crystal & symmetry & case & functional & remark & result \\
\hline
TiAlN2 & I41/amd & interstitial Br, Br takes a site of N and pushes that atom out, under 1 bar each of HBr and H2, if no compound forms & r²SCAN+rVV10 on rescaled r²SCAN geometries & not checked against measurements; the small cell strains the interstitial, raising its energy & base-10 logarithm of the solid solubility of bromine at 100 °C in atoms per matrix atom -146.8; base-10 logarithm of the solid solubility of bromine at 400 °C in atoms per matrix atom -83.8; base-10 logarithm of the solid solubility of bromine at 800 °C in atoms per matrix atom -54.5 \\
SiO2/4H-SiC(11-20) & - & C atom (bonded to 1 C at 1.56 Å and 3 Si at 1.92 to 1.95 Å; 1.7 Å from the defect's centre; 5.5 Å into the 4H-SiC from the interface) at a Si vacancy (charge +1; spin moment 1 μB; 6.8 Å into the 4H-SiC from the interface) in a stack & PBEsol ΔSCF on HSE06 geometries & atoms' shifts narrowly missed their lab check; one small model of the interface; atoms move off their sites & initial-state (IS) core-level shift ΔEIS of C 1s, with the mean binding energy inside defect-free 4H-SiC taken as zero 1.14 eV; core-hole screening component of the carbon 1s XPS shift from the mean peak position inside the 4H-SiC without the defect -0.11 eV \\
extra oxygen atom in an interstitial position near the (001) Si/SiO2 boundary (atomistic model 2) & - & 0.1 Å into the Si from interface 1, bonded to 2 Si at charge 0 & HSE06 & one site in one model & net spin moment of the cell at charge 0 0.00 μB; d_min of the O atom (bond to Si, q = 0) 1.609 angstrom; IAO atomic charge of O for the defect in charge state 0 -0.92 e \\
Re cluster with 6 atoms on Mo(110) & - & most stable flat-lying geometry & r²SCAN+rVV10 & - & minimum Re–Re distance within the cluster 2.46 angstrom; min. distance to a surface molybdenum atom 2.47 angstrom; cluster charge by Bader (QTAIM) partitioning -2.07 e; ms of the cluster (Hirshfeld, net) 0.0 μB; cluster–support adhesion energy, E_adh (gas-phase cluster fixed in the adsorbed geometry as reference, positive for binding) 24.36 eV \\
interstitial hydrogen near the interface between HfSiO4 and Si(001) & - & 0.1 Å into the Si from interface 2, the lower (001) face of Si against HfSiO4, bonded to 1 O at charge +1, bonded to 1 Si at charge -1, Fermi level at the VBM of Si, against H2 molecules & HSE06 & one site in one model; not checked against measurements & E_form(q = +1) 0.35 eV \\
gaseous ZnCl(OH) & - & name: chloro(hydroxo)zinc & G0W0@ωB97X-D3(BJ)//ωB97X-D3(BJ) & - & binding energy of the occupied level numbered 1 from the HOMO, degenerate sets counted once 11.4 eV \\
ordered Mg0.5Zn0.5O & No. 26 & W on the Zn site, ordered alloy & HSE06 & a further charge may be stable & most positive stable charge state 4 e; q_min (lowest stable charge state) 0.00 e \\
hydroxylated h-La2O3(0001) with 10.0 OH nm⁻² & - & O atom (bonded to C; accepting 3 H bonds from O) of intact adsorbed hexafluoroacetylacetone (enol), adsorbed at a surface density of 0.83 × 10¹⁴ per cm² & r²SCAN ΔSCF on r²SCAN+rVV10 geometries & not checked against measurements; one of several forms of this termination; the surface is metastable, as it has a lower form; a bond of the surface opens & initial-state part of the O 1s shift (relative to O bonded to C in gaseous Hhfac) -3.11 eV \\
Ta(CH3)3Cl2(ads) → Ta(CH3)2Cl2(ads) + CH3(ads) on the Si-terminated (10-12) surface of TaSi2 at a N(CH3)2 precoverage of 3.9 nm⁻² & - & 1.53 nm² surface supercell & rev-vdW-DF2 & the layer rearranges into a higher form than its reference, and a lower one may exist; getting through the layer probably has a higher barrier & Ta-C bond length in the transition state (breaking bond) 3.78 angstrom; rigid-slab imaginary frequency at the first-order saddle point, given as a positive number 239 cm-1; Bader charge on the adsorbate in the transition state (net) -1.24 e; ΔZPE‡ (forward) 0.07 eV \\
1/2[1 -1 1] APB on the (3 1 0) plane of CsCl-type OsAl & - & - & LAK + Landauer transport & the same calculation in r2SCAN missed its lab check on pure metals' clean boundaries & resistance–area product (RA) 2.33 fΩ m²; mean electron reflection probability 75.1 %; areal Landauer conductance 0.3227 ×10¹⁵ S/m² \\
insertion channel of the gas-phase SiHCl + SiH3N(CH3)2 reaction leading to CH3N(CH3)SiH2SiH2Cl & - & - & ωB97X-D3(BJ) & - & product Si-H distance for the bond that was broken 3.23 angstrom; Mayer bond order between the formerly bonded Si and H atoms in the product 0.00; Si-Si distance (new bond in the product) 2.34 Å; Si-Si Mayer bond order (new bond in the product) 0.91; Si-H distance in the product (new bond) 1.49 angstrom; MBO(Si–H) for the new bond in the product 0.95 \\
F-terminated m-HfO2(-111) (18.3 F nm⁻²) & - & O atom (bonded to H and C; donating an H bond to F) of intact adsorbed EtCOOH, adsorbed at a surface density of 0.76 × 10¹⁴ per cm² & r²SCAN ΔSCF on r²SCAN+rVV10 geometries & its lab check passed, but had no case like this; the surface is metastable, as it has a lower form; a bond of the surface opens & EB(O 1s) (adsorbate-free surface E_vac = 0, calibrated to one experimental line) 540.42 eV; oxygen 1s core-electron binding energy shift (ΔCEBE) from the same level in the substrate 2.58 eV; O 1s CLS in the initial-state approximation, relative to the substrate peak 0.95 eV; final-state component of the O 1s CLS (referenced to the substrate line) 1.63 eV \\
β-Si3N4(10-10) surface with NH2 and NH densities of 4.5 and 4.5 per nm², after 4.5 HCl per nm² were adsorbed & - & surface unit cell of 1.32 nm² & HSE06//r²SCAN+rVV10 & - & vacuum-level shift ΔE_vac from the unmodified surface, with the slab-interior potential as reference 1.11 eV \\
anatase (TiO2) & - & Er on the Ti site & r²SCAN & this charge state isn't settled & erbium displacement from the lattice site in the +1 charge state 0.18 angstrom \\
the aqueous cleavage of the In-N bond of In(OH)2(H2O)-NHIn(OH)2(H2O) (a cluster model of InN) by water & - & 3 further explicit waters, in pure water, hydrolysis & r²SCAN-D4/SMD//B3LYP-D4 & this method missed its lab check; the metal has fewer neighbors than in many solids, so may react far more easily than its film; the metal may hold too few waters; ωB97M-V's barriers on metals are below measured ones; forms with a further bridge, which can be much lower, were left out & free energy of activation ΔG_act (25 °C, max. rise from reactants or any prior minimum) 50.9 kJ mol⁻¹; per-bond log10 TST rate (rate in s⁻¹) in water alone at T = 25 °C 3.9 \\
bare C54-TiSi2(001) & - & surface Ti atom (bonded to 8 Si, and to O of the adsorbate; 0.2 Å above the adsorbate-free surface's top heavy atom) beside intact adsorbed MoOCl4, coverage 0.64 per nm² & r²SCAN ΔSCF on r²SCAN+rVV10 geometries & its lab check passed, but had no case like this; the thin slab distorts; the surface is metastable, as it has a lower form; partly dissociated, with a bond stretched by over 18%; at best metastable, as a reacted form is lower & titanium 2p3/2 core-electron binding energy shift (ΔCEBE) from the same level in the substrate 0.76 eV; Ti 2p3/2 CLS in the initial-state approximation, relative to the substrate peak 0.89 eV; final-state component of the Ti 2p3/2 CLS (referenced to the substrate line) -0.13 eV \\
sapphire (Al2O3) & - & Zr-Zn pair (Zr_Al–Zn_Al), charge +1, spin 1/2, about C1 symmetry, nucleus: Zr with 6 O at 1.96 to 2.19 Å, part of the defect, 4.28 Å from the atom with the most spin & r²SCAN on HSE06 geometries & the isotropic part lacks core polarization; in a test radical the isotropic part was over 25% off the all-electron value & b(⁹¹Zr) (axial hf coupling, A∥ = a + 2b) -0.54 MHz \\
α-quartz SiO2 & - & F-S pair (F_i–S_O), defect charge 0, electron spin 1/2, point symmetry ~C1 & DD-PBE0 on HSE06 geometries & - & spin population summed over all F atoms 0.00 electrons; spin population summed over all O atoms 0.14 electrons; spin population summed over all S atoms 0.85 electrons; spin population summed over all Si atoms 0.01 electrons \\
Hf0.5Zr0.5O2 in the polar orthorhombic Pca2_1 structure with Al replacing 3.12% and Sc replacing 3.12% of the cations, charge-balanced by vacancies on 1.56% of the O sites & - & zero external stress, one special quasi-random Hf15Zr15AlScO63 cell, domain-wall-free switching with interchange of the spacer and polar layers & LDA & not checked against measurements & total energy change on polarization reversal with the dopant configuration frozen 21.6 meV per formula unit; Ps along c (ΔP/2) 49.8 μC/cm2 \\
reaction Rh(C2H4)2(acac)* → Rh(CH3C(O)CHC(CH2)O)(C2H4)2* + H* on Rh(111) precovered with 10.2 O per nm² & - & 1.57 nm² cell, acac: acetylacetonate & harmonic transition-state theory on RPBE//rev-vdW-DF2 & any barrier to entering the layer is left out; may be too fast, as any rise to the separated fragments isn't counted & log10 of the unblocked reaction probability per gas-surface encounter at 300 °C (no blocking by the layer) -23.7 \\
F-dosed clean W(110), 14.2 F atoms/nm² & - & one impact of a neutral 15 eV Ar atom, normal incidence, aimed 0.1 Å from the highest atom (F), path passing 0.08 Å from F 1.6 Å above the top and 1.37 Å from W at the top, slab at 0 K, depth below the host's highest atom (negative above) & r²SCAN molecular dynamics & one trajectory, not a mean & distance from the projectile to the nearest atom at 75.9 fs 3.31 angstrom; distance from the projectile to the nearest atom at 92.2 fs 3.56 angstrom \\
H interstitial in an amorphous Ga-Zn mixed oxide (Ga:Zn = 1:1 by moles of metal) & - & 162-atom supercell, sample 5 & DD-PBE0 + transition-state theory with r²SCAN prefactors & a learned potential made the glass; the activation energy is too high, to judge by measurements & lg(D / cm² s⁻¹) at 100 °C for q = +1 -15.2; lg(D / cm² s⁻¹) at 200 °C for q = +1 -12.4; lg(D / cm² s⁻¹) at 300 °C for q = +1 -10.6 \\
Ge & - & Li-vacancy pair (Li_i–V_Ge), net magnetization 1 μB (q = -2), 0 μB (q = -3) & HSE06 & such energies were too low in their lab check & vertical transition energy for radiative electron capture, initial charge state -2 0.05 eV; E_abs for hole photoemission to the valence band from q = -2 (vertical) 0.74 eV \\
bare Ir(111) & - & loss peak (mostly the rock of CH3 bonded to O) in the infrared difference spectrum (after less before, reacting groups only, field normal to the surface, 20 cm-1 line width) of the step OMe* + H* → MeOH (earlier: MeOH dissociates at a bond to H), 1.0 nm² cell & r²SCAN+rVV10 & such values missed their lab check in r2SCAN+rVV10; the product may have lower forms & harmonic frequency ω 1136 cm-1 \\